Simulation summary

formula & symmetry & case & theory & remark & result \\
\hline
trivalent Si center back-bonded to two Si atoms and one O atom near the Si(001)/SiO$_{2}$ interface & - & 1.2 Å into the Si from interface 1, total charge +1, reaction: Si-H + H in a bond of the channel → bare Si + H2 & HSE & one path at one site in one model; the reactants have a lower arrangement; this method missed its lab check & energy of the reaction's starting structure, taking an isolated uncharged dangling bond plus free H$_{2}$ plus a hole at the silicon valence-band top as zero -0.71 eV \\
substitutional Si on the Ga site near the interface of SiO$_{2}$ on the polar faces of GaN & - & GaN (0001) Ga-face against SiO$_{2}$, interface 1, 3.3 Å into GaN, site bonded to 4 N & r²SCAN & one site in one model; the same calculation in HSE06 missed its lab check & trap energy E$_{T}$ − E$_{V}$ for the +1/0 transition, with respect to the GaN valence band 2.24 eV \\
trinickel silicide & Pm$\bar{3}$m, No. 221 & Bi diffusing by the vacancy mechanism, begun from Bi on an Ni site and an Ni vacancy, lowest pair configuration with Bi relocated to an Si site & optB86b-vdW on r2SCAN geometries & the same calculation in r2SCAN missed its lab check; an upper bound & Q at fixed vacancy concentration 0.51 eV \\
gaseous BeBr & - & name: beryllium monobromide & binary-encounter-Bethe (BEB) theory on G0W0 levels//ωB97X-D3(BJ) & this method missed its lab check & total electron-impact ionization cross section at the peak 6.52 Å² \\
amorphous Ta$_{3}$N$_{5}$ with one added W atom & - & +2 charge state, Fermi level at the middle of the gap, averaged over supercells using the most stable site in each & HSE06 on r2SCAN geometries & not checked against measurements; a learned potential made the glass; charge or spin leaves the guest in some cells; the glass settled further in some cells & E$_{sol}$ (ref. free W atom) -10.63 eV \\
solid ZnF$_{2}$ & P42/mnm & etch reaction ZnF2(s) + 2 Htfac(g) → Zn(tfac)2(g) + 2 HF(g) (tfac = trifluoroacetylacetonate) & rev-vdW-DF2//r2SCAN+rVV10 & only r2SCAN+rVV10 has a lab check's verdict & overall reaction energy per removed atom 1.32 eV \\
alpha-quartz silica & P3$_{2}$21, No. 154 & H$_\text{i}$–Vac$_\text{O}$ complex, total spin moment of 0 μB in the +1 charge state and 1 μB in the 0 charge state & HISS & one charge is never the lowest (negative U) & total mass-weighted distortion ΔQ (+1/0) 9.87 amu^½ Å; largest atom displacement on changing charge state, +1/0 0.83 Å \\
2H-molybdenum diselenide & P6$_{3}$/mmc, No. 194 & point defect Ba$_\text{Mo}$ & HSE & - & nearest-neighbour distance d$_{NN}$ of Ba (neighbour: Se), charge -2 2.89 Å; off-center displacement of Ba (charge state -2) 0.02 Å \\
monolayer SnSiSSe in the SnS structure (Si, Se above, Sn, S below) & - & geometry optimization started from a polar phase & DFT-LDA & not checked against measurements; another form is lower than the polar one & lattice parameter in the armchair direction 4.086 Å; lattice parameter (zigzag) 3.876 Å; distance between the top and bottom atomic planes 2.65 Å; off-center displacement of the metal ions along the armchair axis 0.281 Å; in-plane 2D polarization 308 pC/m; electrostatic potential step ΔV (upper minus lower vacuum) -0.814 V \\
diamond cubic Si & Fd-3m & Bi on Si's site next to Sb on Si's site, net spin 0 μB at charge +2 and 1 μB at charge +1 & HSE & the pair isn't bound at some charges & total mass-weighted distortion ΔQ (+2/+1) 1.12 amu^½ Å; largest atom displacement on changing charge state, +2/+1 0.08 Å \\
clean (10$\bar{1}$0)-oriented β-Si$_{3}$N$_{4}$ surface & - & etch step HBr(g) → Br (on 1 Si) + H (on 1 N) (HBr splitting its H-Br bond, starting over Si and N), simulation cell of 1.32 nm² & RPBE//r2SCAN+rVV10 & not checked against measurements & activation energy E$_{a}$ with respect to the adsorbed reactant state 0.24 eV; energy of the transition state with respect to the infinitely separated reactants -0.07 eV; reverse activation energy 1.63 eV \\
amorphous In-Ga-Zn oxide (In:Ga:Zn = 2:1:3) & - & In atom (bonded to 5 O; to 6 O without the defect; 2.60 Å from the defect) at an O vacancy holding one H (charge -1; as H on metal; the missing O was bonded to 3 In; nearest metals In at 2.1 Å, In at 2.6 Å, In at 2.6 Å, Ga at 2.6 Å and Ga at 3.1 Å) & HSE06 on r2SCAN geometries & such values missed their lab check, which had only other elements; a learned potential made the glass; the structure isn't a minimum in HSE06; it may ionize in a larger cell; metals trap two of the electrons, and in HSE06 such forms are almost never as stable as charge +1 & ¹¹⁵In nuclear quadrupole coupling constant (C_Q) 296 MHz \\